DFT results

adsorbed methanol on the bare (110) surface of niobium, molecular adsorption, coverage 0.81 nm⁻² by RPBE (remark: at best metastable, as a reacted form is lower in r2SCAN+rVV10) → shortest bond from adsorbate O to surface Nb 2.53 angstrom